DFT results

Cd1 Cu2 Ge1 Se2 Te2 (100) surface (space group C2), top layer a half layer of Cu, then TeSe, from the bulk band edges by r²SCAN+rVV10 -> conduction band minimum below the vacuum level 4.49 eV
MgNi2Sb (space group Fm-3m), (100) surface, ending in MgSb over 2 Ni by r2SCAN -> electron work function 3.53 eV
GaAl3P4 (space group P-43m), P on Ga's site by r²SCAN with HSE06 band edges -> E_ZPL (electron capture, initial charge +2) 1.18 eV, relaxation energy E_rel (electron capture, initial charge +2) 0.25 eV, avg. phonon energy (e⁻ capture at q = +2) 39 meV, Huang–Rhys factor S (lower bound, electron capture, q = +2) 6.3, classical CC-diagram barrier to nonradiative electron trapping by a defect of charge +2 0.88 eV, emission peak energy for radiative electron capture in charge state +2 0.93 eV
S5 Sr2 Ti1 Zn1 (space group Cmc21), sulfur monovacancy, Wyckoff position 4a (0, 0.28, 0.04) by DD-RSH-CAM (remark: further charges may be stable; By its imaginary polar vibration the perfect crystal would distort at 0 K, and these numbers are for the undistorted form) -> (2+/+) charge transition level above the VBM 0.89 eV, (2+/+) charge transition level below the CBM 0.78 eV
Ba2 Co1 La2 O12 Te2 (01-12) surface (space group R-3), top layer LaO, then O by r²SCAN+U -> surface formation energy 1.27 J m-2
Co2 Ni7 (10-10) surface (space group P-31m), top layer 3 Ni, then CoNi2 by r2SCAN -> electron work function 4.39 eV
Be1 Cd3 Te4 (space group P-43m), substitutional indium on the cadmium site, growth conditions giving the lowest defect formation energy by r²SCAN+rVV10 with HSE06 band edges -> E_f(q = +1, EF = E_VBM) -0.81 eV, E_f(q = -1, EF = E_VBM) 2.78 eV
Al1 Sc2 (10-10) surface (space group P63/mmc), top layer ScAl, then 2 Sc by r2SCAN -> average surface stress (fxx + fyy)/2 (positive in tension) 1.7 N/m
Er1 F1 Mo1 O4 (space group P21/c), molybdenum-on-erbium antisite, growth conditions giving the lowest defect formation energy by r²SCAN with HSE06 band edges -> E_f(q = -3, EF = E_VBM) 17.57 eV
Cu1 Sc1 Se3 Sr1 (space group P21/m), substitutional nitrogen on the selenium site, Wyckoff position 2e (0.55, 0.25, 0.84), at the chemical potential limit most favorable to the defect by r²SCAN with HSE06 band edges (remark: further charges may be stable) -> formation energy ΔEf with the Fermi level at the center of the bandgap 2.06 eV
P2 Pd3 S8 (space group P-3m1), interstitial sulfur by r²SCAN+rVV10 with HSE06 band edges -> number of unpaired electrons (q = +2) 0.00, number of unpaired electrons (q = +1) 1, number of unpaired electrons (q = 0) 0.00, number of unpaired electrons (q = -1) 1
Zn2Sn2As3P (space group C2), O on P's site, in the growth that favours it most by r²SCAN+rVV10 with HSE06 band edges (remark: further charges may be stable) -> formation energy ΔEf with the Fermi level at the center of the bandgap 2.04 eV
Cd1 Mg1 Te2 (space group I-42d), substitutional lithium on the cadmium site by r²SCAN+rVV10 with HSE06 band edges (remark: further charges may be stable) -> E_ZPL (electron capture, initial charge 0) 2.08 eV, relaxation energy E_rel (electron capture, initial charge 0) 0.52 eV, avg. phonon energy (e⁻ capture at q = 0) 21 meV, Huang–Rhys factor S (lower bound, electron capture, q = 0) 24.4, classical CC-diagram barrier to nonradiative electron trapping by a defect of charge 0 1.18 eV, emission peak energy for radiative electron capture in charge state 0 1.56 eV
ThCr2Si2-type SrCo2P2 (001) surface, top layer a half layer of Sr, then P by r2SCAN -> outward displacement of the outermost Sr atoms relative to the slab centre -0.33 angstrom
rutile TiO2 (space group P42/mnm), complex of substitutional gallium on the titanium site and substitutional magnesium on the titanium site by HSE06 (remark: sensitive to the host's soft mode; Ga_Ti–Mg_Ti(0) may not be converged) -> defect magnetic moment μ in the q = 0 state 1 μ_B
Bi2 O6 Te1 (space group Cmce), oxygen monovacancy, Wyckoff 8e, x = 0.25, y = 0.25, z = 0.25, equilibrated with the competing phases the compound would decompose into by r²SCAN with HSE06 band edges (remark: By its imaginary polar vibration the perfect crystal would distort at 0 K, and these numbers are for the undistorted form) -> E_f(q = +2, EF = E_VBM) -2.32 eV